At the TASK on r²SCAN+rVV10 geometries level, a (001)-oriented ferroelectric PbZr$_{0.5}$Ti$_{0.5}$O$_3$ film (P4mm) sandwiched between short-circuited iridium-terminated IrAl(001) electrodes (17 cation planes thick, ending in PbO, ordered alloy, CsCl-type IrAl strained to fit the film, abrupt single-domain model) (remark: the same calculation in HSE06 missed its lab check; the electrode is strained by up to 5.7%) shows an n-type Schottky barrier with polarisation pointing away from the interface of 1.35 eV, an electron barrier height for polarization directed toward the interface of 1.52 eV, a Schottky barrier for holes Φ$_{Bp}$ (P away from the contact) of 2.06 eV and a Schottky barrier for holes Φ$_{Bp}$ (P toward the contact) of 1.88 eV.
At the DLPNO-CCSD(T)/CBS//B3LYP-D4 plus ωB97M-V/SMD solvation level, the aqueous cleavage of the Si-Ge bond of SiH2(GeH3)-GeH3 (a cluster model of SiGe) by water (no further explicit waters, etchant at 1 mol/L, direct path with no adduct) (remark: this method missed its lab check) shows a Gibbs free energy of the reactant complex relative to the separated reactants at 25 °C of 12.0 kJ mol⁻¹, a free-energy barrier from the separated reactants for Si–O bond formation and Si–Ge bond cleavage with hydrogen transfer at 25 °C of 171.9 kJ mol⁻¹ and a G(product complex) − G(separated reactants) at 25 °C of -30.0 kJ mol⁻¹.
According to r²SCAN+rVV10 on r²SCAN geometries, one impact of a neutral 25 eV Ar atom on (100)-oriented silicon with 13.5 × 10¹⁴ fluorine atoms/cm² added to its bare p(2×2) asymmetric-dimer surface (incident along the normal, aimed at a point 0.1 Å from the highest atom, which is F, on a line that passes 0.10 Å from F 1.0 Å above the top and 1.01 Å from Si 0.2 Å below the top, slab at 0 K, at the moment of the greatest force on the projectile) (remark: not checked against measurements; one trajectory, not a mean) has an E$_{pot}$ relative to the resting slab plus the isolated projectile of 9.45 eV.
According to ωB97M-V/SMD//B3LYP-D4, Hf-O acid hydrolysis TS with H$_3$O⁺ in water, HfF$_3$-OHf(OH)$_3$ cluster model of HfO$_2$ (3 further explicit waters, etchant at 1 mol/L, hydrolysis; at this point: Hf-O breaks) has a Wiberg bond index of the Hf–O bond to the leaving group of 0.07, an IAO partial charge of the central Hf of 1.97 e and a charge of the departing O atom in the intrinsic atomic orbital basis of -0.68 e.